Calculations on Sn–O bond cleavage in Sn(OH)$_{3}$-OSn(OH)$_{3}$ (a cluster model of SnO$_{2}$) by HF together with H$_{3}$O⁺ in aqueous solution (3 further explicit waters, etchant at 1 mol/L, its parts already together, a path on which the metal first binds the new group) with r2SCAN-D4/SMD//B3LYP-D4 (remark: this method missed its lab check; includes the metal's uptake of water; the metal may hold too few waters; forms with a further bridge, which can be much lower, were left out) yield a G(reactant complex) − G(separated reactants) at 25 °C of -123.3 kJ/mol, a free energy of activation from the separated reactants to the first transition state at 25 °C (Sn–F bond formation with 2 hydrogen transfers) of -83.8 kJ/mol and a Gibbs free energy of the product complex relative to the separated reactants at 25 °C of -137.0 kJ/mol.
Calculations on the aqueous cleavage of the Si-O bond of Si(OH)3-OH by water (4 further explicit waters, in pure water, associative path) with r2SCAN-D4/SMD//B3LYP-D4 (remark: this method missed its lab check) yield a G(reactant complex) − G(separated reactants) at 25 °C of 5.5 kJ/mol, a free energy of intermediate 1 (adduct) at 25 °C with respect to the separated reactants of 72.8 kJ/mol, a G$_{rel}$ of intermediate 2 (adduct, 25 °C, reference: reactants at infinite separation) of 52.8 kJ/mol, a TS3 free energy vs. free reactants (Si-O bond rupture, 25 °C) of 58.4 kJ/mol and a Gibbs free energy of the product complex relative to the separated reactants at 25 °C of 3.8 kJ/mol.
With PBE0-D3(BJ)/SMD//B3LYP-D4, we obtain for the rupture of the Si–N linkage of Si(NH$_{2}$)F$_{2}$-N(SiH$_{3}$)$_{2}$, a molecular model of silicon nitride, by F⁻ together with NH$_{4}$⁺ in aqueous medium (3 further explicit waters, etchant at 1 mol/L, its parts already together, associative path) (remark: this method missed its lab check) a G(reactant complex) − G(separated reactants) at 25 °C of 23.0 kJ/mol, a free energy of intermediate 1 (adduct) at 25 °C with respect to the separated reactants of -6.9 kJ/mol, a Gibbs energy ΔG of transition state 2 (transfer of hydrogen) relative to the infinitely separated reactants at 25 °C of -0.2 kJ/mol, a G$_{rel}$ of intermediate 2 (adduct, 25 °C, reference: reactants at infinite separation) of -4.6 kJ/mol, a third transition-state free energy at 25 °C for silicon–oxygen bond formation with hydrogen transfer, referenced to infinitely separated reactants of 16.8 kJ/mol and a Gibbs free energy of the third intermediate (adduct) relative to the separated reactants at 25 °C of -36.7 kJ/mol.
With ωB97M-V/C-PCM//B3LYP-D4, we obtain for the aqueous oxidation of the Si-C bond of Si(OH)F$_{2}$-CH$_{3}$ (a cluster model of a low-k organosilicate) by HO$_{2}$⁻ (3 further explicit waters, etchant at 1 mol/L, multistep oxidation) (remark: this method missed its lab check) a G(reactant complex) − G(separated reactants) at 25 °C of -27.4 kJ/mol, a G$_{rel}$ of the 1st TS (forming Si–O bond, 25 °C, zero at separated reactants) of 19.7 kJ/mol, a ΔG(INT) vs. separated reactants (adduct, 25 °C) of -17.6 kJ/mol and a Gibbs free energy of the product complex relative to the separated reactants at 25 °C of -369.4 kJ/mol.
Calculations on the aqueous cleavage of the Zn-O bond of Zn(OH)(H2O)2-OSn(OH)3 (a cluster model of an oxide of In, Ga, Zn or Sn, such as IGZO or ITO) by F⁻ (3 further explicit waters, etchant at 1 mol/L, a path on which the metal first binds the new group) with PBE0-D3(BJ)/SMD//B3LYP-D4 (remark: this method missed its lab check; includes the metal's uptake of water; the metal may hold too few waters; forms with a further bridge, which can be much lower, were left out) yield a G(reactant complex) − G(separated reactants) at 25 °C of -72.2 kJ/mol and a G$_{rel}$ of the 1st TS (forming Zn–F bond, 25 °C, zero at separated reactants) of -55.8 kJ/mol.
Calculations on the aqueous-phase Si-O bond breaking of the silylated oxide or low-k film cluster model Si(CH$_{2}$CH$_{2}$CF$_{3}$)(CH$_{3}$)$_{2}$-OSiH$_{3}$ by HF (3 further explicit waters, etchant at 1 mol/L, associative path) with r2SCAN-D4/SMD//B3LYP-D4 (remark: this method missed its lab check) yield a G(reactant complex) − G(separated reactants) at 25 °C of 26.8 kJ/mol, a ΔG(INT) vs. separated reactants (adduct, 25 °C) of 102.3 kJ/mol and a Gibbs free energy of the product complex relative to the separated reactants at 25 °C of 20.9 kJ/mol.
With DLPNO-CCSD(T)/CBS//B3LYP-D4 plus ωB97M-V/SMD solvation, we obtain for acid hydrolysis of the Zr–N bond by aqueous H$_{3}$O⁺ in the ZrF$_{3}$-NH$_{2}$ cluster model of an oxidized zirconium nitride surface (3 further explicit waters, etchant at 1 mol/L, hydrolysis) (remark: this method missed its lab check; includes the metal's uptake of water; the metal may hold too few waters) a G(reactant complex) − G(separated reactants) at 25 °C of -159.9 kJ/mol, a Gibbs energy of the transition state relative to the separated reactants (Zr-N breaking and H transfer, 25 °C) of -113.5 kJ/mol and a Gibbs free energy of the product complex relative to the separated reactants at 25 °C of -174.5 kJ/mol.
Calculations on the SiF$_{2}$-NH Si-N bond of the silicon nitride model ring SiF$_{2}$NH(SiH$_{2}$NH)$_{3}$ broken by HF with H$_{3}$O⁺ in water (3 further explicit waters, etchant at 1 mol/L, its parts already together, associative path) with ωB97M-V/C-PCM//B3LYP-D4 (remark: this method missed its lab check) yield a G(reactant complex) − G(separated reactants) at 25 °C of 13.7 kJ/mol, a free energy of activation from the separated reactants to the first transition state at 25 °C (Si–F bond formation with 2 hydrogen transfers) of 40.7 kJ/mol, a free energy of intermediate 1 (adduct) at 25 °C with respect to the separated reactants of -0.3 kJ/mol, a G$_{rel}$ of intermediate 2 (adduct, 25 °C, reference: reactants at infinite separation) of -30.1 kJ/mol and a Gibbs free energy of the product complex relative to the separated reactants at 25 °C of -92.0 kJ/mol.
With ωB97M-V/SMD//B3LYP-D4, we obtain for Si–O bond cleavage in SiF$_{3}$-OSi(OH)$_{3}$ (a cluster model of SiO$_{2}$) by HF$_{2}$⁻ in aqueous solution (4 further explicit waters, etchant at 1 mol/L, associative path) (remark: this method missed its lab check) a G(reactant complex) − G(separated reactants) at 25 °C of 6.3 kJ/mol, a free energy of intermediate 1 (adduct) at 25 °C with respect to the separated reactants of -36.0 kJ/mol, a free energy of the second transition state (Si–F bond formation and hydrogen transfer) with respect to the isolated reactants at 25 °C of -14.5 kJ/mol, a G$_{rel}$ of intermediate 2 (adduct, 25 °C, reference: reactants at infinite separation) of -35.6 kJ/mol, a Gibbs free energy of the third intermediate (adduct) relative to the separated reactants at 25 °C of -52.2 kJ/mol and a relative Gibbs energy of TS4 (Si-O bond breaking, 25 °C, separated reactants set to zero) of -33.1 kJ/mol.
With ωB97M-V/C-PCM//B3LYP-D4, we obtain for Si–N bond cleavage in Si(CH$_{3}$)(OH)$_{2}$-NHSiH$_{3}$ (SiCN cluster model) by HF with HCl in aqueous solution (3 further explicit waters, etchant at 1 mol/L, its parts already together, associative path) (remark: this method missed its lab check) a G(reactant complex) − G(separated reactants) at 25 °C of -6.4 kJ/mol, a Gibbs free energy difference ΔG at 25 °C of transition state 1 (Si-F formation accompanied by H transfer) with respect to the sum of the isolated reactants of 19.0 kJ/mol, a ΔG(INT) vs. separated reactants (adduct, 25 °C) of -13.0 kJ/mol and a Gibbs free energy of the product complex relative to the separated reactants at 25 °C of -88.2 kJ/mol.
With ωB97M-V/C-PCM//B3LYP-D4, we obtain for the wet chemical oxidation of the Si-Si bond of Si(SiH$_{3}$)F$_{2}$-SiH$_{3}$ (Si cluster model) with aqueous H$_{2}$O$_{2}$ (6 further explicit waters, etchant at 1 mol/L, multistep oxidation) (remark: this method missed its lab check) a G(reactant complex) − G(separated reactants) at 25 °C of 25.1 kJ/mol, a ΔG(INT) vs. separated reactants (adduct, 25 °C) of 36.5 kJ/mol, a Gibbs free energy of TS2 (Si–O bond formation, Si–Si and O–O bond cleavage, 2 H transfers) relative to the separated reactants at 25 °C of 73.6 kJ/mol and a Gibbs free energy of the product complex relative to the separated reactants at 25 °C of -531.4 kJ/mol.
With ωB97M-V/SMD//B3LYP-D4, we obtain for the aqueous Ge–Si oxidation reaction between Br$_{2}$ and the GeH$_{2}$(SiH$_{3}$)–SiH$_{3}$ molecular cluster model of SiGe (3 further explicit waters, etchant at 1 mol/L, one-step oxidation) (remark: this method missed its lab check) a G(reactant complex) − G(separated reactants) at 25 °C of 52.5 kJ/mol, a ΔG$_{TS}$ vs. isolated reactants (Ge–Br + Si–Br formation, Ge–Si + Br–Br scission, T = 25 °C) of 109.6 kJ/mol and a Gibbs free energy of the product complex relative to the separated reactants at 25 °C of -251.7 kJ/mol.
Calculations on the reaction in water in which H$_{2}$O$_{2}$, acting with NH$_{3}$, oxidizes the Si–Ge bond of SiH$_{2}$(OH)-GeH$_{3}$ (a molecular model of SiGe) (3 further explicit waters, etchant at 1 mol/L, its parts already together, multistep oxidation) with ωB97M-V/SMD//B3LYP-D4 (remark: this method missed its lab check) yield a G(reactant complex) − G(separated reactants) at 25 °C of 20.8 kJ/mol, a Gibbs free energy difference ΔG at 25 °C of transition state 1 (Si-O formation accompanied by H transfer) with respect to the sum of the isolated reactants of 34.9 kJ/mol, a ΔG(INT) vs. separated reactants (adduct, 25 °C) of 21.4 kJ/mol, a ΔG(TS2) vs. separated reactants (Ge–O forming, Si–Ge and O–O breaking, H transfer, 25 °C) of 45.6 kJ/mol and a Gibbs free energy of the product complex relative to the separated reactants at 25 °C of -437.6 kJ/mol.
With ωB97M-V/C-PCM//B3LYP-D4, we obtain for Si-H bond scission in Si(OSiH$_{3}$)$_{2}$(SiH$_{3}$)-H by HF$_{2}$⁻ with NH$_{4}$⁺ in aqueous solution (model of silicon's native oxide) (3 further explicit waters, etchant at 1 mol/L, its parts already together, associative path) (remark: this method missed its lab check) a G(reactant complex) − G(separated reactants) at 25 °C of 42.5 kJ/mol, a G$_{rel}$ of the 1st TS (forming Si–F bond, 25 °C, zero at separated reactants) of 62.2 kJ/mol, a ΔG(INT) vs. separated reactants (adduct, 25 °C) of 38.7 kJ/mol, a G(TS2) − G(separated reactants) for the Si–H bond-breaking and H-transfer step at 25 °C of 69.0 kJ/mol and a Gibbs free energy of the product complex relative to the separated reactants at 25 °C of -92.0 kJ/mol.
With ωB97M-V/C-PCM//B3LYP-D4, we obtain for the aqueous oxidation of the Ge-Ge bond of Ge(OH)2F-GeH3 (a cluster model of germanium) by HO2⁻ (3 further explicit waters, etchant at 1 mol/L, multistep oxidation) (remark: this method missed its lab check) a G(reactant complex) − G(separated reactants) at 25 °C of -10.2 kJ/mol, a G$_{rel}$ of the 1st TS (forming Ge–O bond, 25 °C, zero at separated reactants) of -2.0 kJ/mol, a ΔG(INT) vs. separated reactants (adduct, 25 °C) of -41.1 kJ/mol and a Gibbs free energy of the product complex relative to the separated reactants at 25 °C of -416.7 kJ/mol.
Calculations on the reaction in which OH⁻, accompanied by N(CH$_{3}$)$_{4}$⁺, splits the Si–N bond of the silicon nitride model fragment Si(NH$_{2}$)(OH)$_{2}$-NH$_{2}$ in an aqueous medium (3 further explicit waters, etchant at 1 mol/L, its parts already together, associative path) with LC-ωPBE-D3(BJ)/SMD//B3LYP-D4 (remark: this method missed its lab check) yield a G(reactant complex) − G(separated reactants) at 25 °C of -4.3 kJ/mol, a Gibbs free energy difference ΔG at 25 °C of transition state 1 (Si-O formation accompanied by H transfer) with respect to the sum of the isolated reactants of 54.3 kJ/mol, a free energy of intermediate 1 (adduct) at 25 °C with respect to the separated reactants of 23.9 kJ/mol, a Gibbs energy ΔG of transition state 2 (transfer of hydrogen) relative to the infinitely separated reactants at 25 °C of 38.7 kJ/mol, a G$_{rel}$ of intermediate 2 (adduct, 25 °C, reference: reactants at infinite separation) of 6.4 kJ/mol and a Gibbs free energy of the third intermediate (adduct) relative to the separated reactants at 25 °C of 7.9 kJ/mol.
Calculations on Si-O bond breaking by HF(aq) in SiO$_{2}$ modeled as a Si(OH)F$_{2}$-OSiH$_{3}$ cluster (6 further explicit waters, etchant at 1 mol/L, associative path) with r2SCAN-D4/SMD//B3LYP-D4 (remark: this method missed its lab check) yield a G(reactant complex) − G(separated reactants) at 25 °C of 11.4 kJ/mol, a G$_{rel}$ of the 1st TS (forming Si–F bond, 25 °C, zero at separated reactants) of 25.4 kJ/mol, a free energy of intermediate 1 (adduct) at 25 °C with respect to the separated reactants of -4.4 kJ/mol, a G$_{rel}$ of intermediate 2 (adduct, 25 °C, reference: reactants at infinite separation) of 24.6 kJ/mol, a TS3 free energy vs. free reactants (Si-O bond rupture, 25 °C) of 34.3 kJ/mol and a Gibbs free energy of the product complex relative to the separated reactants at 25 °C of 12.7 kJ/mol.
Calculations on the scission by aqueous HF$_{2}$⁻ of the W–N bond in a WO$_{2}$(OH)-NHWO$_{2}$OH cluster modeling the oxidized surface of tungsten nitride (3 further explicit waters, etchant at 1 mol/L, a path on which the metal first binds the new group) with PBE0-D3(BJ)/SMD//B3LYP-D4 (remark: this method missed its lab check; includes the metal's uptake of water; the metal may hold too few waters; forms with a further bridge, which can be much lower, were left out) yield a G(reactant complex) − G(separated reactants) at 25 °C of -40.9 kJ/mol, a Gibbs free energy difference ΔG at 25 °C of transition state 1 (W-F formation accompanied by H transfer) with respect to the sum of the isolated reactants of -19.0 kJ/mol, a G$_{rel}$ of the intermediate after coordination of a new non-water ligand to the metal and before bond cleavage (25 °C, reference: separated reactants) of -66.6 kJ/mol, a ΔG‡(TS2) with respect to the separated reactants for W–N bond scission at 25 °C of -48.0 kJ/mol and a Gibbs free energy of the product complex relative to the separated reactants at 25 °C of -139.3 kJ/mol.
With ωB97M-V/SMD//B3LYP-D4, we obtain for the Ge-Ge bond oxidation of Ge(GeH$_{3}$)$_{3}$-GeH$_{3}$ (germanium cluster model) by H$_{2}$O$_{2}$ with HF in aqueous solution (3 further explicit waters, etchant at 1 mol/L, its parts already together, one-step oxidation) (remark: this method missed its lab check) a G(reactant complex) − G(separated reactants) at 25 °C of 23.5 kJ/mol and a Gibbs free energy of the product complex relative to the separated reactants at 25 °C of -325.2 kJ/mol.
Calculations on Si–O bond cleavage in SiF$_{3}$-OSiH$_{3}$ (a cluster model of SiO$_{2}$) by HF$_{2}$⁻ in aqueous solution (2 further explicit waters, etchant at 1 mol/L, associative path) with ωB97M-V/C-PCM//B3LYP-D4 (remark: this method missed its lab check) yield a G(reactant complex) − G(separated reactants) at 25 °C of 24.8 kJ/mol, a free energy of intermediate 1 (adduct) at 25 °C with respect to the separated reactants of -20.5 kJ/mol, a free energy of the second transition state (Si–F bond formation and hydrogen transfer) with respect to the isolated reactants at 25 °C of -1.2 kJ/mol, a G$_{rel}$ of intermediate 2 (adduct, 25 °C, reference: reactants at infinite separation) of 0.0 kJ/mol, a ΔG(TS3, 2 H transfers) vs. separated reactants at 25 °C of 2.7 kJ/mol and a Gibbs free energy of the third intermediate (adduct) relative to the separated reactants at 25 °C of -41.2 kJ/mol.
Calculations on the oxidation of the Si-C linkage of SiF$_{3}$-CH$_{2}$SiH$_{3}$ (a SiC or SiCO cluster model) by H$_{2}$O$_{2}$ and F⁻ anion in aqueous solution (3 further explicit waters, etchant at 1 mol/L, its parts already together, multistep oxidation) with PBE0-D3(BJ)/SMD//B3LYP-D4 (remark: this method missed its lab check) yield a G(reactant complex) − G(separated reactants) at 25 °C of 29.7 kJ/mol, a free energy of intermediate 1 (adduct) at 25 °C with respect to the separated reactants of -14.4 kJ/mol, a G$_{rel}$ of intermediate 2 (adduct, 25 °C, reference: reactants at infinite separation) of 54.9 kJ/mol, a Gibbs energy of the third transition state relative to the separated reactants (C-O forms, Si-C breaks and O-O breaks, 25 °C) of 93.3 kJ/mol and a Gibbs free energy of the product complex relative to the separated reactants at 25 °C of -308.6 kJ/mol.
With ωB97M-V/SMD//B3LYP-D4, we obtain for hydrolytic cleavage of the germanium–oxygen bond of the GeO$_{2}$ model compound Ge(OH)$_{3}$-OGe(OH)$_{3}$ by H$_{3}$O⁺ in aqueous acid (1 further explicit water, etchant at 1 mol/L, associative path) (remark: this method missed its lab check; with so few waters the separated reactants lie too high, so the etchant seems too reactive) a G(reactant complex) − G(separated reactants) at 25 °C of 16.7 kJ/mol, a G$_{rel}$ of the 1st TS (forming Ge–O bond, 25 °C, zero at separated reactants) of 28.7 kJ/mol, a free energy of intermediate 1 (adduct) at 25 °C with respect to the separated reactants of 26.9 kJ/mol, a Gibbs energy ΔG of transition state 2 (transfer of hydrogen) relative to the infinitely separated reactants at 25 °C of 43.6 kJ/mol, a G$_{rel}$ of intermediate 2 (adduct, 25 °C, reference: reactants at infinite separation) of 35.1 kJ/mol and a free energy of the third transition state (Ge-O bond breaking with hydrogen transfer) with respect to the isolated reactants at 25 °C of 50.5 kJ/mol.
With DLPNO-CCSD(T)/CBS//B3LYP-D4 plus ωB97M-V/SMD solvation, we obtain for the aqueous reaction of HF with Si(OH)$_{3}$–NH$_{2}$ (a molecular model of silicon nitride) to cleave the Si–N linkage (no further explicit waters, etchant at 1 mol/L, associative path) (remark: this method missed its lab check) a G(reactant complex) − G(separated reactants) at 25 °C of 5.4 kJ/mol, a G$_{rel}$ of the 1st TS (forming Si–F bond, 25 °C, zero at separated reactants) of 25.6 kJ/mol, a ΔG(INT) vs. separated reactants (adduct, 25 °C) of -72.5 kJ/mol, a ΔG‡(TS2) with respect to the separated reactants for Si–N bond scission at 25 °C of -53.1 kJ/mol and a Gibbs free energy of the product complex relative to the separated reactants at 25 °C of -65.0 kJ/mol.
Calculations on Si–O bond cleavage in Si(OSiH$_{3}$)$_{3}$-OSiH$_{3}$ (SiO$_{2}$ cluster model) by HO$_{2}$⁻ in aqueous solution with the anion's O–O bond left intact (3 further explicit waters, etchant at 1 mol/L, associative path) with ωB97M-V/SMD//B3LYP-D4 (remark: this method missed its lab check) yield a G(reactant complex) − G(separated reactants) at 25 °C of 28.5 kJ/mol, a G$_{rel}$ of the 1st TS (forming Si–O bond, 25 °C, zero at separated reactants) of 38.8 kJ/mol, a ΔG(INT) vs. separated reactants (adduct, 25 °C) of 4.2 kJ/mol, a G(TS2) − G(separated reactants) for Si–O bond breaking with H transfer at 25 °C of 56.5 kJ/mol and a Gibbs free energy of the product complex relative to the separated reactants at 25 °C of 22.3 kJ/mol.
With PBE0-D3(BJ)/SMD//B3LYP-D4, we obtain for the aqueous cleavage of the Si-N bond of Si(NH2)(OH)2-NHSiH3 (a cluster model of silicon nitride) by H2PO4⁻ (3 further explicit waters, etchant at 1 mol/L, associative path) (remark: this method missed its lab check) a G(reactant complex) − G(separated reactants) at 25 °C of -7.2 kJ/mol, a G$_{rel}$ of the 1st TS (forming Si–O bond, 25 °C, zero at separated reactants) of 21.5 kJ/mol, a free energy of intermediate 1 (adduct) at 25 °C with respect to the separated reactants of -30.2 kJ/mol, a Gibbs energy ΔG of transition state 2 (transfer of hydrogen) relative to the infinitely separated reactants at 25 °C of -1.2 kJ/mol, a G$_{rel}$ of intermediate 2 (adduct, 25 °C, reference: reactants at infinite separation) of -8.6 kJ/mol and a TS3 free energy vs. free reactants (Si-N bond rupture, 25 °C) of 5.8 kJ/mol.
Calculations on the aqueous cleavage of the Si-O bond of Si(OH)2-O in the ring Si(OH)2O(SiH2O)4 (a cluster model of SiO2) by OH⁻ with N(CH3)4⁺ (3 further explicit waters, etchant at 1 mol/L, its parts already together, associative path) with r2SCAN-D4/SMD//B3LYP-D4 (remark: this method missed its lab check) yield a G(reactant complex) − G(separated reactants) at 25 °C of -37.6 kJ/mol, a Gibbs free energy difference ΔG at 25 °C of transition state 1 (Si-O formation accompanied by H transfer) with respect to the sum of the isolated reactants of 26.2 kJ/mol, a ΔG(INT) vs. separated reactants (adduct, 25 °C) of -11.2 kJ/mol, a ΔG‡(TS2) with respect to the separated reactants for Si–O bond scission at 25 °C of 9.4 kJ/mol and a Gibbs free energy of the product complex relative to the separated reactants at 25 °C of -38.4 kJ/mol.
With PBE0-D3(BJ)/SMD//B3LYP-D4, we obtain for the aqueous cleavage of the Si-O bond of Si(OH)F2-OSi(OH)3 (a cluster model of SiO2) by HF with HCl (3 further explicit waters, etchant at 1 mol/L, its parts already together, associative path) (remark: this method missed its lab check) a G(reactant complex) − G(separated reactants) at 25 °C of 11.8 kJ/mol, a G$_{rel}$ of the 1st TS (forming Si–F bond, 25 °C, zero at separated reactants) of 36.8 kJ/mol, a free energy of intermediate 1 (adduct) at 25 °C with respect to the separated reactants of 15.9 kJ/mol, a Gibbs energy ΔG of transition state 2 (transfer of hydrogen) relative to the infinitely separated reactants at 25 °C of 26.1 kJ/mol, a G$_{rel}$ of intermediate 2 (adduct, 25 °C, reference: reactants at infinite separation) of 26.9 kJ/mol and a TS3 free energy vs. free reactants (Si-O bond rupture, 25 °C) of 34.0 kJ/mol.
Calculations on Ga-P bond breaking by HF(aq) in GaP modeled as a Ga(OH)$_{2}$(H$_{2}$O)-PH$_{2}$ cluster (3 further explicit waters, etchant at 1 mol/L, direct path with no adduct) with r2SCAN-D4/SMD//B3LYP-D4 (remark: this method missed its lab check; includes the metal's uptake of water; the metal may hold too few waters) yield a G(reactant complex) − G(separated reactants) at 25 °C of -22.1 kJ/mol, a G(TS1) − G(separated reactants) for H transfer at 25 °C of 23.5 kJ/mol, a Gibbs free energy of the intermediate (bond intact, no new ligand other than water on the metal) relative to the separated reactants at 25 °C of -3.2 kJ/mol, a Gibbs energy of the second transition state relative to the separated reactants (Ga-F forms, Ga-P breaks and H transfer, 25 °C) of 24.6 kJ/mol and a Gibbs free energy of the product complex relative to the separated reactants at 25 °C of -35.0 kJ/mol.
With ωB97M-V/SMD//B3LYP-D4, we obtain for the aqueous oxidation of the Si-Si bond of Si(OH)3-SiH2BH3⁻ (a cluster model of boron-doped silicon) by H2O2 (3 further explicit waters, etchant at 1 mol/L, one-step oxidation) (remark: this method missed its lab check) a G(reactant complex) − G(separated reactants) at 25 °C of 21.7 kJ/mol, a free-energy barrier relative to infinitely separated reactants, 2 Si-O bonds form, Si-Si breaks, O-O breaks, 3 H transfers, 25 °C of 124.4 kJ/mol and a Gibbs free energy of the product complex relative to the separated reactants at 25 °C of -533.8 kJ/mol.
With ωB97M-V/C-PCM//B3LYP-D4, we obtain for the aqueous oxidation of the Si-As bond of SiH2(OH)-AsH2 (a cluster model of arsenic-doped silicon) by H2O2 with F⁻ (3 further explicit waters, etchant at 1 mol/L, its parts already together, multistep oxidation) (remark: this method missed its lab check) a G(reactant complex) − G(separated reactants) at 25 °C of 14.0 kJ/mol, a G$_{rel}$ of the 1st TS (forming Si–F bond, 25 °C, zero at separated reactants) of 40.0 kJ/mol, a free energy of intermediate 1 (adduct) at 25 °C with respect to the separated reactants of 12.5 kJ/mol, a ΔG‡(TS2) with respect to the separated reactants for Si–As bond scission at 25 °C of 9.6 kJ/mol, a Gibbs free energy change at 25 °C from the separated reactants to the second intermediate, with the bond broken and a new group bonded to the central atom of -0.9 kJ/mol and a Gibbs energy of the third transition state relative to the separated reactants (As-O forms, O-O breaks and 2 H transfers, 25 °C) of 57.7 kJ/mol.
Calculations on Si-Si bond cleavage in Si(OH)$_{3}$-SiH$_{2}$F (a cluster model of silicon) by HF in aqueous solution (3 further explicit waters, etchant at 1 mol/L, associative path) with LC-ωPBE-D3(BJ)/SMD//B3LYP-D4 (remark: this method missed its lab check) yield a G(reactant complex) − G(separated reactants) at 25 °C of 20.4 kJ/mol, a free energy of activation from the separated reactants to the first transition state at 25 °C (Si–F bond formation with 2 hydrogen transfers) of 42.7 kJ/mol, a free energy of intermediate 1 (adduct) at 25 °C with respect to the separated reactants of 32.6 kJ/mol, a G$_{rel}$ of the second TS (Si–Si bond rupture, 25 °C, zero at the isolated reactants) of 96.1 kJ/mol, a Gibbs free energy change at 25 °C from the separated reactants to the second intermediate, with the bond broken and a new group bonded to the central atom of 69.6 kJ/mol and a ΔG(TS3, 3 H transfers) vs. separated reactants at 25 °C of 67.3 kJ/mol.
With ωB97M-V/SMD//B3LYP-D4, we obtain for neutral-water hydrolysis of the Si-N bond of Si(NH$_{2}$)$_{2}$-NH in the Si(NH$_{2}$)$_{2}$NH(SiH$_{2}$NH)$_{3}$ ring (a silicon nitride cluster) (3 further explicit waters, in pure water, associative path) (remark: this method missed its lab check) a G(reactant complex) − G(separated reactants) at 25 °C of 13.9 kJ/mol, a G$_{rel}$ of the 1st TS (forming Si–O bond, 25 °C, zero at separated reactants) of 85.1 kJ/mol, a free energy of intermediate 1 (adduct) at 25 °C with respect to the separated reactants of -6.8 kJ/mol, a Gibbs energy ΔG of transition state 2 (transfer of hydrogen) relative to the infinitely separated reactants at 25 °C of 52.3 kJ/mol, a G$_{rel}$ of intermediate 2 (adduct, 25 °C, reference: reactants at infinite separation) of 45.0 kJ/mol and a Gibbs free energy of the third intermediate (adduct) relative to the separated reactants at 25 °C of 23.2 kJ/mol.